First-principles data

a-Al₂O₃ with an OH site density of 7.2 sites/nm², reaction O-H* + WF6 → O-WF5* + HF at a full inhibitor layer of aniline (bound by aniline + OH* → C6H6N* + H2O; 4.5 per nm²), less one molecule per cell,, 1.11 nm² surface unit cell, gas-phase pressure of 10 Pa; transition-state theory on optB88-vdW//r²SCAN+rVV10 (remark: not checked against measurements; from a constrained structure, not a true saddle; one patch of a glass that a learned potential made; other bonds change too; the slab has a lower form; the true top may be higher; with estimated vibrations); log10 of the net rate per site in s⁻¹ at 250 °C, for this reaction in the absence of competing ones: -10.1; log10 of the net rate per site in s⁻¹ at 400 °C, for this reaction in the absence of competing ones: -8.0; log10 of the net rate per site in s⁻¹ at 550 °C, for this reaction in the absence of competing ones: -6.6